Simulation summary

crystal; symmetry; case; functional; remark; result
beta-Ga2O3; -; pair made of silicon on the gallium site and a gallium monovacancy, charge -2, at a 4-fold site of Ga, Ci but nearly C2h symmetry, atom: the defect's Si, with 6 O as neighbours; DFT (r2SCAN); -; "single-atom (Einstein) wavenumber (stiffest axis, with all other atoms held) 617 cm-1; single-atom (Einstein) wavenumber (middle axis, with all other atoms held) 454 cm-1; single-atom (Einstein) wavenumber (softest axis, with all other atoms held) 397 cm-1"
c-BN; -; pair made of carbon on the boron site and carbon on the boron site, charge 0, C2v symmetry, atom: the other of the defect's two C, with 3 N and 1 C as neighbours; PBEsol at r2SCAN's lattice; -; single-atom (Einstein) wavenumber (stiffest axis, with all other atoms held) 1036 cm-1
4H-SiC; P63mc; B on C's site next to interstitial F, 4H polytype, charge +2, Cs symmetry, atom: the defect's B, with 1 F and 2 Si as neighbours; DFT (r2SCAN); -; "single-atom (Einstein) wavenumber (stiffest axis, with all other atoms held) 916 cm-1; single-atom (Einstein) wavenumber (middle axis, with all other atoms held) 890 cm-1; single-atom (Einstein) wavenumber (softest axis, with all other atoms held) 392 cm-1"
monoclinic ZrO2; P21/c, #14; pair made of carbon on the oxygen site and germanium on the zirconium site, charge -2, at a 4-fold site of O, C1 symmetry, atom: the defect's C, with 1 Ge, 3 Zr and 2 O as neighbours; RPBE at r2SCAN's lattice; -; single-atom (Einstein) wavenumber (stiffest axis, with all other atoms held) 749 cm-1
diamond (C); -; pair made of substitutional nitrogen and substitutional tin, charge 0, Cs symmetry, atom: the defect's N, with 2 C and 1 Sn as neighbours; RPBE at r2SCAN's lattice; -; single-atom (Einstein) wavenumber (stiffest axis, with all other atoms held) 1041 cm-1
3C-GaP; -; pair made of nitrogen on the phosphorus site and silicon on the gallium site, charge -1, Cs symmetry, atom: the defect's Si, with 1 N, 2 P and 1 Ga as neighbours; DFT (r2SCAN); -; "single-atom (Einstein) wavenumber (stiffest axis, with all other atoms held) 471 cm-1; single-atom (Einstein) wavenumber (middle axis, with all other atoms held) 308 cm-1; single-atom (Einstein) wavenumber (softest axis, with all other atoms held) 291 cm-1"
wurtzite ZnO; -; pair made of lithium on the zinc site and the lithium interstitial, charge 0, Cs symmetry, atom: the defect's Li with the shorter distance to its nearest O, with 3 O, 1 Li and 4 Zn as neighbours; DFT (r2SCAN); the structure may be metastable in r2SCAN; "single-atom (Einstein) wavenumber (stiffest axis, with all other atoms held) 599 cm-1; single-atom (Einstein) wavenumber (middle axis, with all other atoms held) 404 cm-1; single-atom (Einstein) wavenumber (softest axis, with all other atoms held) 347 cm-1"
diamond-cubic Ge; Fd-3m, #227; pair made of substitutional gallium and the hydrogen interstitial, at the measured lattice, charge 0, Cs but nearly C3v symmetry, atom: the defect's H, with 1 Ge and 1 Ga as neighbours; DFT (r2SCAN); -; "single-atom (Einstein) wavenumber (stiffest axis, with all other atoms held) 2131 cm-1; single-atom (Einstein) wavenumber (middle axis, with all other atoms held) 269 cm-1; single-atom (Einstein) wavenumber (softest axis, with all other atoms held) 263 cm-1"
zinc-blende GaSb; F-43m; Si on Sb's site next to a vacancy of Sb, charge 0, C1 symmetry, atom: the defect's Si, with 4 Ga as neighbours; DFT (r2SCAN); -; "single-atom (Einstein) wavenumber (stiffest axis, with all other atoms held) 338 cm-1; single-atom (Einstein) wavenumber (middle axis, with all other atoms held) 327 cm-1; single-atom (Einstein) wavenumber (softest axis, with all other atoms held) 284 cm-1"
tetragonal rutile SnO2; -; pair made of fluorine on the oxygen site and nitrogen on the oxygen site, charge 0, C2v symmetry, atom: the defect's F, with 3 Sn as neighbours; DFT (r2SCAN); -; "single-atom (Einstein) wavenumber (stiffest axis, with all other atoms held) 438 cm-1; single-atom (Einstein) wavenumber (middle axis, with all other atoms held) 272 cm-1; single-atom (Einstein) wavenumber (softest axis, with all other atoms held) 195 cm-1"
ordered Hf0.5Zr0.5O2; Pc, #7; pair made of carbon on the oxygen site and silicon on the hafnium site, polar orthorhombic phase, Hf and Zr in alternate (001) planes, charge +2, at a 4-fold site of O, C1 symmetry, atom: the defect's C, with 2 O, 1 Si and 2 Zr as neighbours; DFT (r2SCAN); -; "single-atom (Einstein) wavenumber (stiffest axis, with all other atoms held) 879 cm-1; single-atom (Einstein) wavenumber (middle axis, with all other atoms held) 686 cm-1; single-atom (Einstein) wavenumber (softest axis, with all other atoms held) 608 cm-1"
anatase TiO2; I41/amd; F on O's site next to N on O's site, charge 0, Cs symmetry, atom: the defect's N, with 3 Ti as neighbours; DFT (r2SCAN); -; "single-atom (Einstein) wavenumber (stiffest axis, with all other atoms held) 756 cm-1; single-atom (Einstein) wavenumber (middle axis, with all other atoms held) 603 cm-1; single-atom (Einstein) wavenumber (softest axis, with all other atoms held) 355 cm-1"
hexagonal La2O3; P-3m1, #164; pair made of nitrogen on the oxygen site and strontium on the lanthanum site, charge +3, at a 4-fold site of O, C1 but nearly Cs symmetry, atom: the defect's N, with 2 O, 1 Sr and 3 La as neighbours; DFT (r2SCAN); -; "single-atom (Einstein) wavenumber (stiffest axis, with all other atoms held) 863 cm-1; single-atom (Einstein) wavenumber (middle axis, with all other atoms held) 713 cm-1; single-atom (Einstein) wavenumber (softest axis, with all other atoms held) 233 cm-1"
sinoite (Si2N2O); -; nitrogen antisite on the oxygen site, charge +1, Cs symmetry, atom: the defect's N, with 2 Si as neighbours; DFT (r2SCAN); -; "single-atom (Einstein) wavenumber (stiffest axis, with all other atoms held) 923 cm-1; single-atom (Einstein) wavenumber (middle axis, with all other atoms held) 342 cm-1; single-atom (Einstein) wavenumber (softest axis, with all other atoms held) 303 cm-1"
theta-Al2O3; -; pair made of nitrogen on the oxygen site and silicon on the aluminum site, charge +1, at a 3-fold site of O, C1 symmetry, atom: the defect's N, with 1 Si and 2 Al as neighbours; HSE06 at r2SCAN's lattice; -; single-atom (Einstein) wavenumber (stiffest axis, with all other atoms held) 808 cm-1
w-AlN; -; pair made of beryllium on the aluminum site and a nitrogen monovacancy, charge +1, Cs symmetry, atom: the defect's Be, with 3 N as neighbours; DFT (r2SCAN); -; "single-atom (Einstein) wavenumber (stiffest axis, with all other atoms held) 673 cm-1; single-atom (Einstein) wavenumber (middle axis, with all other atoms held) 651 cm-1; single-atom (Einstein) wavenumber (softest axis, with all other atoms held) 523 cm-1"
c-In2O3; -; pair made of titanium on the indium site and a native oxygen interstitial, charge +1, C1 symmetry, atom: the defect's O, with 1 O, 1 Ti and 1 In as neighbours; DFT (r2SCAN); -; "single-atom (Einstein) wavenumber (stiffest axis, with all other atoms held) 695 cm-1; single-atom (Einstein) wavenumber (middle axis, with all other atoms held) 492 cm-1; single-atom (Einstein) wavenumber (softest axis, with all other atoms held) 277 cm-1"
CuAu-I ordered In0.5Ga0.5As; P-4m2, #115; pair made of sulfur on the arsenic site and zinc on the gallium site, In and Ga in alternate (001) planes (the real alloy is mostly random), charge 0, Cs symmetry, atom: the defect's S, with 1 Ga, 1 Zn and 2 In as neighbours; RPBE at r2SCAN's lattice; -; single-atom (Einstein) wavenumber (stiffest axis, with all other atoms held, 64-site cell, one k-point) 246 cm-1
cubic MgO; Fm-3m, #225; pair made of nitrogen on the oxygen site and titanium on the magnesium site, charge +1, C4v symmetry, atom: the defect's N, with 1 Ti and 5 Mg as neighbours; DFT (r2SCAN); -; "single-atom (Einstein) wavenumber (stiffest axis, with all other atoms held) 746 cm-1; single-atom (Einstein) wavenumber (middle axis, with all other atoms held) 537 cm-1; single-atom (Einstein) wavenumber (softest axis, with all other atoms held) 536 cm-1"
alpha-quartz SiO2; P3221, #154; pair made of aluminum on the silicon site and the potassium interstitial, charge 0, C1 symmetry, atom: the defect's Al, with 4 O as neighbours; DFT (r2SCAN); -; "single-atom (Einstein) wavenumber (stiffest axis, with all other atoms held) 648 cm-1; single-atom (Einstein) wavenumber (middle axis, with all other atoms held) 530 cm-1; single-atom (Einstein) wavenumber (softest axis, with all other atoms held) 484 cm-1"
zinc-blende ZnSe; -; pair made of aluminum on the zinc site and the hydrogen interstitial, charge 0, C3v symmetry, atom: the defect's Al, with 1 H and 4 Se as neighbours; DFT (r2SCAN); -; "single-atom (Einstein) wavenumber (stiffest axis, with all other atoms held) 334 cm-1; single-atom (Einstein) wavenumber (middle axis, with all other atoms held) 325 cm-1; single-atom (Einstein) wavenumber (softest axis, with all other atoms held) 325 cm-1"
cubic Y2O3; Ia-3; Al on Y's site next to N on O's site, charge +2, C1 symmetry, atom: the defect's Al, with 3 O and 1 N as neighbours; DFT (r2SCAN); -; "single-atom (Einstein) wavenumber (stiffest axis, with all other atoms held) 525 cm-1; single-atom (Einstein) wavenumber (middle axis, with all other atoms held) 478 cm-1; single-atom (Einstein) wavenumber (softest axis, with all other atoms held) 416 cm-1"